Computed values

Compound; Case; Method; Remark; Result
bare Ru(0001); "reaction Hf(NMe2)4 → C8H23HfN4* + H* (by C-H scission; Hf(NMe2)4 = tetrakis(dimethylamido)hafnium) at a full inhibitor layer of trichloro(propyl)silane (bound by Si(nPr)Cl3 → SiC3H7Cl* + 2 Cl*; 1.3 per nm²), less one molecule per cell,, 1.57 nm² cell, gas at 10 Pa"; transition-state theory on optB88-vdW//r²SCAN+rVV10; "not checked against measurements; the inhibitors move aside, over an unknown barrier; with estimated vibrations"; "Arrhenius activation energy of the surface reaction starting from the adsorbed state at 250 °C 0.53 eV; log k (base 10, k in s⁻¹) for the surface reaction from the adsorbed state at 250 °C 8.0; log10 of the reverse rate constant in s⁻¹ at 250 °C 5.1; base-10 logarithm of the reactive sticking coefficient, 250 °C 0.0"
Hf₀.₅Zr₀.₅O₂ in the polar orthorhombic Pca2_1 structure with Gd replacing 6.25% and Ce replacing 3.12% of the cations, charge-balanced by vacancies on 1.56% of the O sites; at zero stress, one Zr₁₅Hf₁₄Gd₂CeO₆₃ SQS realization, spatially uniform switching, roles of polar and spacer layers exchanged; LDA; "the same calculation in r2SCAN+rVV10 missed its lab check; real films switch at far lower fields"; "homogeneous-switching coercive field from the path's steepest slope, forward 9.0 MV/cm; E_c (intrinsic, max. path slope, backward) 6.0 MV/cm"
clean W(110) vs. amorphous HfO₂ with 6.7 OH/nm²; "initial uptake of tetrakis(tert-butoxo)hafnium after the inhibitor butanal (100 Pa; a layer with a one-molecule gap in each cell wherever it stays), precursor partial pressure 10 Pa"; transition-state theory on r²SCAN+rVV10 (no better than guessing on published processes); "this method missed its lab check on sticking probabilities; first steps on ideal surfaces, not a film's selectivity; one patch of a glass that a learned potential made; this approach missed its lab check on selectivity; uptake on HfO2 is rough; uptake on W(110) may be too high"; "log10 of the relative uptake rate on W(110) versus HfO₂ at 150 °C -7.3; log10 of the relative uptake rate on W(110) versus HfO₂ at 250 °C -8.0; log10 of the relative uptake rate on W(110) versus HfO₂ at 350 °C -8.5"
β-Si3N4(0001) with 6.0 OH and 6.0 NH per nm²; reaction O-H* + Ru(EtCp)(dmpd) → O-Ru(EtCp)* + Hdmpd (Ru(EtCp)(dmpd) = (2,4-dimethylpentadienyl)(ethylcyclopentadienyl)ruthenium), 1.50 nm² cell; r²SCAN+rVV10; "not checked against measurements; the slab has a lower form"; "energy change of reaction from isolated reactants to adsorbed products -0.44 eV; reaction energy from the separated reactants to the separated products 1.26 eV; gaseous product desorption energy 1.70 eV"
short-circuited TiN(111)/Hf₀.₅Zr₀.₅O₂(001)/TiN(111) capacitor with a polar Pca2_1 film and Ti-terminated electrodes; 8 cation planes thick, ordered alloy, rock-salt TiN strained to fit the film, abrupt single-domain model, polarization counted from cubic fluorite, with 1/2 N added for each outermost cation at its top interface, polarized toward the top interface, at the interface that the polarization points toward; r²SCAN+rVV10; "not checked against measurements; the film reconstructed here"; Δz_max of the film's O beyond its outermost cations 1.52 Å
post-reaction complex for the gas-phase ligand metathesis MoF₆ + Al(C₂H₅)₃ → Mo(C₂H₅)F₅ + Al(C₂H₅)₂F; spin multiplicity 1; r²SCAN-D4//ωB97X-D3(BJ); not checked against measurements; ΔH_298 with respect to the isolated reactants -184.0 kJ mol⁻¹
bare Si(100) p(2×2) surface with tilted dimers; "O atom (bonded to C, and to Si of the surface; O-C 1.31 Å, O-surface Si 1.83 Å) of intact adsorbed Mo(CO)6, adsorption density 0.85 nm⁻²"; r²SCAN+rVV10; at best metastable, as a reacted form is lower; height along the surface normal, measured from the adsorbate-free slab's topmost heavy atom 1.3 Å
a-InGaZnO₄; "Ga atom (bonded to 3 O and 1 H; to 4 O without the defect; 1.71 Å from the defect) at an O vacancy holding one H (charge -1; as H on metal; the missing O was bonded to 1 Ga and 2 Zn; nearest metals Ga at 1.8 Å, Zn at 2.1 Å, In at 2.5 Å, Zn at 3.0 Å and Zn at 3.4 Å)"; r²SCAN; "not checked against measurements; a learned potential made the glass; metals trap two of the electrons, and in HSE06 such forms are almost never as stable as charge +1; includes a lasting rearrangement of the glass; without the cell's charged background, about 0.2 eV higher per unit of positive charge; with the core hole its sign may differ"; "initial-state gallium 1s core-electron binding energy minus its mean value in the film without defects 0.24 eV; Ga 1s binding energy shift without final-state effects, relative to the same atom in the absence of the defect 0.38 eV"
gaseous SnCl(OH)3⁺; doublet, cation of: chlorotrihydroxotin; ωB97X-D3(BJ); -; θ_max(O–Sn–O) 111 degrees
gas-phase electron-impact dissociative ionization GaF(OH) + e⁻ → OH⁺ + GaF + 2e⁻; -; r²SCAN-D4//ωB97X-D3(BJ); not checked against measurements; thermodynamic threshold (T = 0 K) 15.02 eV
SiH3 adsorbed on hydroxylated monoclinic ZrO2(-111), with 4.5 bridging OH per nm²; coverage 0.75 per nm², intact; r²SCAN+rVV10; a bond of the surface opens; "shortest H-Zr bond length between adsorbate and surface 2.07 Å; shortest Si-O bond length between adsorbate and surface 1.79 Å; largest change in Si-H bond length on adsorption 0.144 Å"
polar orthorhombic (Pca21) Hf0.5Zr0.5O2 with Ge on 18.8% of the cation sites; stress-free, one quasi-random Hf13Zr13Ge6O64 cell; LDA; not checked against measurements; "arithmetic mean of the Voigt and Reuss bulk moduli 181 GPa; G_VRH 75 GPa"
ZrO₂ with molybdenum on 6.25% of its cation sites and charge-compensating vacancies on 3.12% of its cation sites, in the polar orthorhombic Pca2_1 phase; no applied stress, one SQS realization with cell contents Zr₂₉Mo₂O₆₄; HSE06; not checked against measurements; "arithmetic mean of the Voigt and Reuss bulk moduli 144 GPa; G_VRH 85 GPa"
Mo(CH2CHCH2)Cp(CO)2 adsorbed on Mo(111); -; optB88-vdW//rev-vdW-DF2; "the same calculation in rev-vdW-DF2 missed its lab check; some starts fell apart, so it may be short-lived"; "adsorption energy ΔE_ads (exothermic negative) -3.63 eV; E_f (vs. Mo(s), CH₄(g), H₂O(g), H₂(g)) 8.59 eV"
sapphire (Al₂O₃); Zn incorporated on the Al sublattice, charge +1, spin 1, about C3 symmetry, nucleus: O with 3 Al at 1.85 to 1.96 Å and 1 Zn at 1.93 Å, 2.71 Å from the atom with the most spin, mean of 3 alike; DD-PBE0 on HSE06 geometries; -; "¹⁷O A_iso -10.1 MHz; oxygen-17 anisotropic hyperfine constant b, defined by A∥ = a + 2b -12.3 MHz; ¹⁷O quadrupolar coupling constant C_Q -4.09 MHz; net unpaired spin inside the atomic Voronoi polyhedron 0.138 electrons"
a-SiO₂ (4.1 OH/nm²); reaction O-H* + Ta(NMe2)5 → O-Ta(NMe2)4* + HNMe2 (Ta(NMe2)5 = pentakis(dimethylamido)tantalum), 1.45 nm² supercell; r²SCAN+rVV10; "one patch of a glass that a learned potential made; the slab has a lower form"; "d_TS(H–N) of the bond formed in the reaction 1.36 Å; d_TS(Ta–O) of the bond formed in the reaction 3.22 Å; O–H separation at the saddle point for the bond that breaks 1.13 Å; Ta–N separation at the saddle point for the bond that breaks 2.19 Å; lower bound on the imaginary frequency of the transition state 389 cm^-1; zero-point energy difference between the transition state and the separated reactants -0.01 eV"
a-InGaZnO (In:Ga:Zn = 3:1:1); O atom (bonded to 2 In and 1 Zn at 1.96 to 2.22 Å), defect-free, melt-quenched sample 4; r²SCAN; "such values missed their lab check; a learned potential made the glass"; "¹⁷O quadrupole coupling constant (C_Q) 4.88 MHz; asymmetry parameter η of the electric field gradient tensor 0.40"
surface reaction TiNF₃(ads) + H(ads) → TiNF₂(ads) + HF(ads) on N/Ti-terminated TiN(100); -; harmonic transition-state theory on RPBE//rev-vdW-DF2; "freeing the products takes more than this barrier; a reactant or product has no intact minimum"; "common logarithm of the rate constant of the forward reaction in s⁻¹ per site, at 200 °C and unit coverages -2.5; common logarithm of the rate constant of the forward reaction in s⁻¹ per site, at 300 °C and unit coverages 0.3; common logarithm of the rate constant of the forward reaction in s⁻¹ per site, at 400 °C and unit coverages 2.3"
product complex of the gas-phase reaction Hf(CH3)2Cp2 + HOSiH2OSiH2OH → Hf(OSiH2OSiH2OH)(CH3)2Cp + CpH; "singlet; second reactant: a molecular model of a pair of neighbouring silanols; surface modeled: silica"; ωB97X-D3(BJ); -; "interatomic distance R(Hf-C) for the bond cleaved during the reaction 4.15 Å; Mayer bond order of the Hf–C bond broken in the reaction 0.03; interatomic distance R(H-O) for the bond cleaved during the reaction 2.72 Å; Mayer bond order of the H–O bond broken in the reaction 0.00; Hf–O distance (bond formed in the reaction) 2.00 Å; MBO of the Hf–O bond that forms in the reaction 0.86"
tetragonal TiPbO₃; interstitial Co atom; DD-RSH-CAM; -; "Co–O nearest-neighbour bond length for charge +3 1.80 Å; Co–O nearest-neighbour bond length for charge +2 1.95 Å; Co–O nearest-neighbour bond length for charge +1 1.95 Å"
diffusion of H through the fcc Rh lattice; -; r²SCAN; this method missed its lab check; sum of migration energy and any defect formation energy 0.38 eV
α-alane (AlH₃); -; optB88-vdW//rev-vdW-DF2; not checked against measurements; ΔH_f(298 K) from Al(s) and H₂(g, 1 bar), harmonic approximation -0.092 eV per atom
Ga dangling bond back-bonded to three N atoms near the interface of Si₃N₄ on the polar faces of Al₀.₂₅Ga₀.₇₅N; site in Al₀.₂₅Ga₀.₇₅N, distance to interface 1 = 0.6 Å, Al₀.₂₅Ga₀.₇₅N(0001) metal face next to Si₃N₄; TASK; "one site in one model; shallow levels aren't counted; the defect moves or rebonds away from this site"; "stable charge state at the VBM of Al₀.₂₅Ga₀.₇₅N 1 e; thermodynamically stable charge state at E_F = E_CBM in Al₀.₂₅Ga₀.₇₅N -1 e"
bare (111)-oriented aluminum surface; F atom (bonded to Al of the surface) of reacted WF6 (split into F5W (on Al) and F (on Al)), adsorption density 0.91 nm⁻²; PBEsol ΔSCF on r²SCAN+rVV10 geometries; "its lab check passed, but had no case like this; other products may be lower"; F 1s XPS peak position on a Fermi-referenced binding-energy scale calibrated with one measured line 683.73 eV